Computed values

rev-vdW-DF2 predicts that the band of the Si-O stretch of OH bonded to Si (the higher in wavenumber of 2 such; 3 modes per cell) at the reacting site after the step O-SiMe3* + Sn(NMe2)4 → O-Sn(NMe2)3* + SiMe3(NMe2) (earlier: SiMe3(NMe2) binds at O-H and loses NMe2 as HNMe2) on α-cristobalite SiO2(101) with 4.9 single silanols per nm² (1.6 nm² cell) (remark: not checked against measurements; the product may have lower forms) has an infrared band strength per cell for out-of-plane polarisation of 220 km/mol.
r²SCAN+rVV10 gives the band of the skeletal bend at C bonded to O and Ru (mixed with the skeletal bend at Ru bonded to C and 9 Ru; 4 modes per cell) at the reacting site after the step W(CO)5* → W(CO)4* + CO* (earlier: W(CO)6 dissociates at its bond to CO) on Ru(0001) with no preadsorbed species (computational cell 1.0 nm² in area) (remark: not checked against measurements; the product may have lower forms) an infrared band strength per cell for out-of-plane polarisation of 4.0 km/mol.
r²SCAN+rVV10 gives the band of the symmetric C-H stretch of CH3 bonded to Ge (one mode per cell) at the reacting site after the step SiH3CH3(g) → SiH3* + CH3* (at the two atoms of one dimer (bare Ge and bare Ge)) on (001) face of silicon (2×1 structure, rest of the surface covered with H) (computational cell 2.4 nm² in area) (remark: not checked against measurements; the product may have lower forms) an infrared band strength per cell for out-of-plane polarisation of 3.2 km/mol.
r²SCAN+rVV10 predicts that the band of the symmetric C-H stretch of CH3 bonded to Si (3 modes per cell) at the reacting site after the step N-H* + SiMe3(NMe2) → N-SiMe3* + HNMe2 on monoclinic HfO₂(001) after amination, bearing bridging NH₂ at 3.8 nm⁻² and bridging OH at 3.8 nm⁻² (computational cell 1.1 nm² in area) (remark: not checked against measurements; the product may have lower forms) has an infrared band strength per cell for out-of-plane polarisation of 1.7 km/mol.